Computed values

LDA predicts that CSe2 [P42/mnm] (at 2 GPa) has an effective mass of electrons of 0.52 m0.

TASK gives cubic Ga4AsBi3 [P-43m, cubic] a reflectance (589 nm) of 37.97 %, an optical constant n at 589 nm of 3.426, an extinction coefficient at 589 nm of 1.583, an optical constant n at 193 nm of 1.208 and an extinction coefficient at 193 nm of 2.283.

HSE predicts that orthorhombic BaNiPb2 [Cmcm, orthorhombic] has a formation energy per atom of -0.36 eV per atom.

LDA gives trigonal Mn2FePdNi2 [P3m1, trigonal] a DOS within ~0.2 eV of E_F of 1.174 states/eV per atom, a spin polarization P close to the Fermi level of -24.71 % and a largest atomic spin magnetic moment of 3.233 μB.

r²SCAN predicts that monoclinic CaLa3Pt2Si2 [Pm, monoclinic] has a lattice parameter a of 5.596 Å, a length of lattice vector b of 4.387 Å, a c lattice constant of 8.504 Å, a density ρ of 7.343 g/cm³ and an average nearest-neighbor distance ⟨d_NN⟩ of 2.738 Å.

r²SCAN gives monoclinic In2Ga2GeO8 [C2/m, monoclinic] ((001) biaxial strain, ε = -3%) a longest Ga bond length in the first coordination shell of 1.871 Å and a relative change in the (001) interplanar spacing of 2.568 %.

r²SCAN predicts that tetragonal PtAgIr6 [P4/mmm, tetragonal] has a B_0 of 314 GPa.

r²SCAN predicts that orthorhombic NbCu2CoAl2 [Pmma, orthorhombic] (-2% axial strain in the [010] direction) has a calculated band gap of 0.00 eV.